Calculated properties

crystal  symmetry  case  method  remark  result
Fe3Pt4PdNi4  Pm, #6  -  PBEsol  -  a-axis lattice constant 5.220 Å; b-axis length 3.754 Å; unit-cell parameter c 8.169 Å
RuPd5GeSi2  Amm2, #38  (110) face, 6.9 Å film  r2SCAN-L  doubtful: it includes the strain energy of another functional's geometry  E_surf 1.42 J/m2
FeCuO  P4/nmm, #129  -  optB86b-vdW  not the ground state  net magnetization 1.14 μB per atom
Na2ThP2  P-3m1  -  PBEsol  -  bulk modulus B0 50 GPa